## bare Ir(111) surface, ordered monolayer of the carboxylic acid C7HF5O2 (R-COOH → RCOO* + ½ H2, R = pentafluorophenyl)
rev-vdW-DF2 results
remark: not checked against measurements; a thicker slab probably binds a little more strongly; a small difference, which magnifies errors
energy change per molecule added on taking the packing density from 2.62 to 3.14 per nm² (negative if energy is released): -1.8 eV
energy change per molecule added on taking the packing density from 3.14 to 3.93 per nm² (negative if energy is released): -1.7 eV

## H$_2$O$_2$(aq) + Sc(OH)$_2$(NHScF$_2$(H$_2$O))(H$_2$O)(aq) → ScF$_2$(OOH)(H$_2$O)(aq) + Sc(OH)$_2$(NH$_2$)(H$_2$O)(aq), pure water as a continuum only, non-dissociated solutes at 1 mol/L
LC-ωPBE-D3(BJ)/SMD//B3LYP-D4 results
remark: checked against only a few measurements
ΔG at 25 °C: -57.2 kJ/mol

## diamond-cubic Ge (Fd-3m), vacancy of Ge next to a vacancy of Ge, in its lowest form at each charge
HSE results
remark: the spin is unsure
P$_{min}$ (q = -3, E$_F$ at VBM), lowest principal value of the elastic dipole tensor P$_{ij}$ (P > 0 for expansion): -18.2 eV
intermediate principal double-force moment of the defect (elastic dipole, positive = expansive), charge -3, Fermi level at the top of the valence band: -10.3 eV
maximum principal elastic dipole, charge -3, E$_F$ − E$_{VBM}$ = 0 (positive for expansion): -8.9 eV

## bare Rh(111), ordered monolayer of the phosphonic acid C11H25O4P (R-PO(OH)2 → RPO3H* + ½ H2, R = 11-hydroxyundecyl), 4.6 molecules per nm², 2 per cell
optB88-vdW on rev-vdW-DF2 geometries results
remark: not checked against measurements
per-molecule reaction energy ΔE$_r$ (from the uncoated surface and gaseous reactant, ΔE$_r$ < 0 favorable): -2.94 eV

## germanium(II) telluride (No. 160), polar rhombohedral structure, in biaxial tension in (10-10), equal strains in the plane, free along its normal
RPBE results
remark: past the first instability in r2SCAN
in-plane Cauchy stress (σ$_1$ + σ$_2$)/2 under 6% biaxial strain: 1.93 GPa
in-plane Cauchy stress (σ$_1$ + σ$_2$)/2 under 8% biaxial strain: 2.28 GPa
in-plane Cauchy stress (σ$_1$ + σ$_2$)/2 under 10% biaxial strain: 2.51 GPa
in-plane Cauchy stress (σ$_1$ + σ$_2$)/2 under 12% biaxial strain: 2.65 GPa
in-plane Cauchy stress (σ$_1$ + σ$_2$)/2 under 14% biaxial strain: 2.71 GPa
in-plane Cauchy stress (σ$_1$ + σ$_2$)/2 under 16% biaxial strain: 2.70 GPa

## titanium disilicide (No. 70), randomly distributed Ag_Ti substitutional defects, Ti-site fraction 36%, overall site fraction 11.9/100
GGA-PBEsol results
r.m.s. atomic displacement √⟨u²⟩ relative to the lattice sites: 0.22 angstrom
maximum principal strain relative to the perfect crystal at equal volume, in any cell, ±2 percentage points: 1.8 %

## tungsten(IV) selenide, recoil event initiated on the selenium sublattice, 2H polytype, 3 W bonds, 150-atom cell, 0 K, lattice relaxed with r2SCAN+rVV10, recoil direction [-0.11 -0.89 1 -0.55], 104° from a bond, straight path passing 1.2 Å from the Se atom 4.9 Å ahead
r2SCAN molecular dynamics results
remark: not checked against measurements; may be off, as a trajectory didn't conserve energy well; from the kinematics of one head-on collision with a free atom
minimum hydrogen ion kinetic energy to reach the recoil threshold for any stable defect: 229 eV
minimum helium ion kinetic energy to reach the recoil threshold for any stable defect: 62.1 eV
minimum boron ion kinetic energy to reach the recoil threshold for any stable defect: 26.9 eV
minimum fluorine ion kinetic energy to reach the recoil threshold for any stable defect: 18.2 eV
minimum argon ion kinetic energy to reach the recoil threshold for any stable defect: 12.8 eV
minimum arsenic ion kinetic energy to reach the recoil threshold for any stable defect: 11.4 eV

## niobium trialuminide (No. 139), Cl$_{\mathrm{i}}$ diffusion
RPBE on rescaled r2SCAN geometries results
remark: not checked against measurements
3D migration energy barrier E$_m$ without zero-point correction: 0.92 eV
3D diffusion barrier with r2SCAN zero-point correction: 0.92 eV